Calculated properties

Calculations on the reaction Cl* + Si3H8 → SiH3* + SiH2(SiH3)Cl on Si₀.₅Ge₀.₅(100)-2×1 surface with one chlorine atom bonded to each end of every dimer (1.22 nm² supercell, gas pressure 10 Pa) with transition-state theory on ωB97M-V//r2SCAN+rVV10 (remark: r2SCAN+rVV10 missed its lab check on sticking probabilities; a lower path may exist; one random arrangement of the alloy; with estimated vibrations) yield a log10[k(250 °C)/s⁻¹] for the adsorbed precursor state reacting of -8.3.